Computed values

## Cu3AsTe4 (Pmn2_1, #31)
BEEF-vdW results
average DOS within approximately ±0.4 eV of the Fermi level: 0.443 states/eV per atom

## HfTi2Te6 (hafnium titanium telluride) (P-31m, #162)
r2SCAN-L results
average DOS within approximately ±0.4 eV of the Fermi level: 0.491 states/eV per atom

## RbTlCdSe2 (C2/m), (010) surface, 8.8 Å film
DFT (PBEsol) results
CBM depth below vacuum: 2.4 eV

## La-Co-Au compound La5CoAu2 (Pbam, #55), (010)-oriented surface, t_film = 12.4 Å
DFT (r2SCAN) results
work function φ: 2.6 eV

## Sr-Cu-Ga-Al compound SrCuGa2Al (I-4m2, #119), (100)-oriented surface, t_film = 6.3 Å
DFT (PBEsol) results
work function φ: 3.5 eV

## LiLuNiGe (lithium lutetium nickel germanide) (F-43m, #216)
hybrid DFT (HSE06) results
theoretical largest eigenvalue gap in the neighborhood of the Fermi level: 0.737 eV
theoretical highest occupied to lowest unoccupied eigenvalue gap: 0.737 eV

## La2YIn3Te6 (lanthanum yttrium indium telluride) (C2/m, #12), (010)-oriented surface, t_film = 20.0 Å
r2SCAN+SOC results
theoretical band-gap energy: 0.6 eV

## rutile (titanium dioxide), (110)-oriented surface, t_film = 6.5 Å
DFT (r2SCAN) results
theoretical E_g (direct): 2.801 eV
observed: bulk TiO2 (rutile, P42/mnm): smallest direct gap 3.2 eV

## VPt2Si3 (P-4m2)
DFT (r2SCAN) results
average DOS within approximately ±0.4 eV of the Fermi level: 0.455 states/eV per atom
electron spin polarization in an energy window around E_F: 63.09 %
largest single-site spin moment (m_max): 1.059 μ_B

## Mg-Zn-In compound Mg3ZnIn (C2/m, #12), (100)-oriented surface, t_film = 10.0 Å
DFT (r2SCAN) results
average DOS within approximately ±0.2 eV of the Fermi level: 0.341 states/eV per atom

## Ca-Ag-Ga compound Ca3Ag2Ga (P4/mmm, #123)
PET-OMAD-S (machine-learned potential) results
stiffness matrix element C44: 28.37 GPa
Hill-averaged Poisson ratio: 0.280

## LaRhCuZn (R3m)
DFT (r2SCAN) results
formation enthalpy: -0.5 eV atom⁻¹

## ordered LaNi2In0.5Ga1.5 (P-4m2, #115)
DFT-LDA results
average DOS within approximately ±0.4 eV of the Fermi level: 0.766 states/eV per atom

## Zr4Co7Ge6 (Im-3m), neutral Ge-on-Co antisite (6-fold site), 34-atom cell, from the pure elements
MACE-MPA-0 (machine-learned potential) results
defect formation enthalpy ΔH_f: 2.5 eV

## CdZnSeTe (I212121)
DFT-LDA results
theoretical largest eigenvalue gap in the neighborhood of the Fermi level: 0.536 eV
theoretical highest occupied to lowest unoccupied eigenvalue gap: 0.536 eV

## Y-Zr-Zn compound Y2ZrZn3 (P-3m1, #164), (10-10)-oriented surface, t_film = 12.6 Å
PET-OMAD-S (machine-learned potential) results
surface energy γ: 1.2 J m-2

## NiBiF5 (nickel bismuth fluoride) (C2/c, #15), substitutional S on the F site (site 1 of 3), substituted fraction x = 1/20
DFT (PBEsol) results
remark: not the ground state
ΔE_sub: 3.7 eV

## Ba-Mg-Pt-Au compound BaMg2PtAu (I4mm, #107), (100)-oriented surface, t_film = 6.6 Å
HSEsol results
remark: doubtful
work function φ: 3.3 eV

## Co-Cu-Al compound Co2CuAl3 (P4/mmm, #123), (110)-oriented surface, t_film = 10.0 Å
hybrid DFT (HSE06) results
remark: doubtful: it includes the strain energy of another functional's geometry
surface energy γ: 1.3 J m-2

## (001)-oriented RhIrLa2B2N2 surface (P-4m2, #115), t_film = 7.5 Å
hybrid DFT (HSE06) results
average DOS within approximately ±0.2 eV of the Fermi level: 0.224 states/eV per atom

## Au-Cu compound Au2Cu (I4/mmm, #139), (001)-oriented surface, t_film = 17.2 Å
DFT-LDA results
work function φ: 5.4 eV

## Al6BAs7 (R3m)
TASK results
theoretical largest eigenvalue gap in the neighborhood of the Fermi level: 0.893 eV
theoretical highest occupied to lowest unoccupied eigenvalue gap: 0.893 eV

## ordered AlP0.5As0.5 (I-42d, #122)
hybrid DFT (HSE06) results
K_0: 84 GPa

## Pt-Cu compound Pt7Cu2 (P-31m, #162), substitutional Au on the Cu site, substituted fraction x = 1/6
TM results
remark: doubtful: it includes the strain energy of another functional's geometry
ΔE_sub: 0.6 eV